{"compound": "LaSc₅In₄", "space_group": "P4/mmm", "method": "r2SCAN meta-GGA", "ħω_p (intraband, unscreened) [eV]": 2.91, "smallest principal value of unscreened ħω_p [eV]": 1.53, "lowest-energy plasmon [eV]": 12.44, "−Re(ε)/Im(ε) at a wavelength of 633 nm": 0.04, "absorptance averaged over the solar spectrum in the opaque limit [%]": 41, "luminous transmittance of a 10 nm thick film [%]": 22}
{"compound": "Mg₅Zn₂Ga₅", "space_group": "C2/m", "method": "r2SCAN meta-GGA", "ħω_p (intraband, unscreened) [eV]": 6.65, "smallest principal value of unscreened ħω_p [eV]": 6.46, "lowest-energy plasmon [eV]": 13.09, "−Re(ε)/Im(ε) at a wavelength of 633 nm": 0.66, "absorptance averaged over the solar spectrum in the opaque limit [%]": 21, "luminous transmittance of a 10 nm thick film [%]": 12}
{"compound": "LaAu₁₁Sn", "space_group": "C2/m", "method": "r2SCAN meta-GGA", "ħω_p (intraband, unscreened) [eV]": 4.26, "smallest principal value of unscreened ħω_p [eV]": 3.82, "−Re(ε)/Im(ε) at a wavelength of 633 nm": 0.81, "absorptance averaged over the solar spectrum in the opaque limit [%]": 32, "luminous transmittance of a 10 nm thick film [%]": 31, "energy width ΔE of the hyperbolic window [eV]": 0.00}
{"compound": "Sc₂Pd₃Sn", "space_group": "P3̄m1", "method": "r2SCAN meta-GGA", "ħω_p (intraband, unscreened) [eV]": 3.14, "lowest-energy plasmon [eV]": 12.31, "−Re(ε)/Im(ε) at a wavelength of 633 nm": 0.12, "absorptance averaged over the solar spectrum in the opaque limit [%]": 44, "luminous transmittance of a 10 nm thick film [%]": 44, "energy width ΔE of the hyperbolic window [eV]": 0.00}
{"compound": "Ba₃La₃YSe₈", "space_group": "R3̄m", "method": "r²SCAN+rVV10", "ħω_p (intraband, unscreened) [eV]": 2.74, "lowest-energy plasmon [eV]": 1.22, "width of the transparent region above the plasmon frequency [eV]": 0.43, "absorptance averaged over the solar spectrum in the opaque limit [%]": 76, "luminous transmittance of a 10 nm thick film [%]": 91, "energy width ΔE of the hyperbolic window [eV]": 0.00}
{"compound": "Ca₂AgIn", "space_group": "P4/mmm", "method": "r2SCAN meta-GGA", "ħω_p (intraband, unscreened) [eV]": 5.68, "lowest-energy plasmon [eV]": 10.49, "−Re(ε)/Im(ε) at a wavelength of 633 nm": 0.57, "absorptance averaged over the solar spectrum in the opaque limit [%]": 34, "luminous transmittance of a 10 nm thick film [%]": 45, "energy width ΔE of the hyperbolic window [eV]": 0.00}
{"compound": "Sr3In8Al3", "space_group": "Immm", "method": "r2SCAN meta-GGA", "ħω_p (intraband, unscreened) [eV]": 4.53, "smallest principal value of unscreened ħω_p [eV]": 3.75, "lowest-energy plasmon [eV]": 11.39, "−Re(ε)/Im(ε) at a wavelength of 633 nm": 0.35, "absorptance averaged over the solar spectrum in the opaque limit [%]": 30, "luminous transmittance of a 10 nm thick film [%]": 15}
{"compound": "TaV5C4", "space_group": "C2/m", "method": "r2SCAN meta-GGA", "ħω_p (intraband, unscreened) [eV]": 2.74, "smallest principal value of unscreened ħω_p [eV]": 2.22, "lowest-energy plasmon [eV]": 23.53, "absorptance averaged over the solar spectrum in the opaque limit [%]": 43, "luminous transmittance of a 10 nm thick film [%]": 20, "energy width ΔE of the hyperbolic window [eV]": 0.00}
{"compound": "ordered La₃PSe₀.₅S₁.₅", "space_group": "C2/m", "method": "r²SCAN+rVV10", "ħω_p (intraband, unscreened) [eV]": 4.02, "smallest principal value of unscreened ħω_p [eV]": 3.64, "lowest-energy plasmon [eV]": 1.78, "width of the transparent region above the plasmon frequency [eV]": 0.18, "absorptance averaged over the solar spectrum in the opaque limit [%]": 50, "luminous transmittance of a 10 nm thick film [%]": 81}
{"compound": "CaMg₂Zn₉", "space_group": "R3̄m", "method": "r2SCAN meta-GGA", "ħω_p (intraband, unscreened) [eV]": 5.19, "smallest principal value of unscreened ħω_p [eV]": 5.14, "lowest-energy plasmon [eV]": 11.83, "−Re(ε)/Im(ε) at a wavelength of 633 nm": 0.28, "absorptance averaged over the solar spectrum in the opaque limit [%]": 27, "luminous transmittance of a 10 nm thick film [%]": 11}
{"compound": "Pt₄Cu₅Al", "space_group": "P1̄", "method": "r2SCAN meta-GGA", "ħω_p (intraband, unscreened) [eV]": 5.82, "smallest principal value of unscreened ħω_p [eV]": 5.32, "−Re(ε)/Im(ε) at a wavelength of 633 nm": 0.24, "absorptance averaged over the solar spectrum in the opaque limit [%]": 35, "luminous transmittance of a 10 nm thick film [%]": 23, "energy width ΔE of the hyperbolic window [eV]": 0.00}
{"compound": "Au₄Be₃", "space_group": "I4/mmm", "method": "r2SCAN meta-GGA", "ħω_p (intraband, unscreened) [eV]": 7.11, "smallest principal value of unscreened ħω_p [eV]": 4.61, "−Re(ε)/Im(ε) at a wavelength of 633 nm": 0.75, "absorptance averaged over the solar spectrum in the opaque limit [%]": 26, "luminous transmittance of a 10 nm thick film [%]": 26, "energy width ΔE of the hyperbolic window [eV]": 0.00}